Simulation summary

Calculations on Sn4Cu (space group P4/mmm) with DFT (r2SCAN) yield an interband ε_2 at 0.5 eV of 98, an interband ε_2 at 0.75 eV of 49, an interband ε_2 at 1 eV of 49, an interband ε_2 at 1.25 eV of 36, an interband ε_2 at 1.5 eV of 30 and an interband ε_2 at 2 eV of 14.
With r2SCAN+rVV10, we obtain for PdCa3Ba (space group I4mm) an interband ε_2 at 3 eV of 3.8 and an interband ε_2 at 5 eV of 2.4.
Calculations on Zn2Mg3Sr (space group P6/mmm) with DFT (r2SCAN) yield an interband ε_2 at 3 eV of 5.1 and an interband ε_2 at 5 eV of 2.1.
Calculations on Pt2Rh2Zr7 (space group Imm2) with DFT (r2SCAN) yield an interband ε_2 at 3 eV of 13 and an interband ε_2 at 5 eV of 11.